Computed values

Calculations on amorphous In58Ga42 oxide with r2SCAN with HSE06's shift (remark: a learned potential made the glass) yield a refractive index at a wavelength of 633 nm of 2.035. With r2SCAN with HSE06's shift, we obtain for a-Si0.582C0.418:H (21 at.% H, density 2.357 g/cm³) (remark: a learned potential made the glass; this method failed a lab check: refractive index) a refractive index at a wavelength of 633 nm of 2.768. With r2SCAN with HSE06's shift, we obtain for a-IGZO (Ga:Zn:In = 59:28:13) (remark: a learned potential made the glass) a refractive index at a wavelength of 633 nm of 1.945. With r2SCAN with HSE06's shift, we obtain for a-B0.889N0.111:H (46 at.% H, density 1.757 g/cm³) (remark: a learned potential made the glass; this method failed a lab check: refractive index) a refractive index at a wavelength of 633 nm of 2.261. Calculations on amorphous Zn71Si29 oxide with r2SCAN with HSE06's shift (remark: a learned potential made the glass) yield a refractive index at a wavelength of 633 nm of 1.791. With r2SCAN with HSE06's shift, we obtain for a-Si0.372C0.628:H (6 at.% H, density 2.712 g/cm³) (remark: a learned potential made the glass; this method failed a lab check: refractive index) a refractive index at a wavelength of 633 nm of 2.918. With r2SCAN with HSE06's shift, we obtain for a-B0.278C0.722:H (10 at.% H, density 2.823 g/cm³) (remark: a learned potential made the glass; this method failed a lab check: refractive index) a refractive index at a wavelength of 633 nm of 3.241. Calculations on a-SiBON (21.7 at.% Si, 16.4 at.% B, 49.5 at.% O and 12.4 at.% N) with r2SCAN with HSE06's shift (remark: a learned potential made the glass) yield a refractive index at a wavelength of 633 nm of 1.571.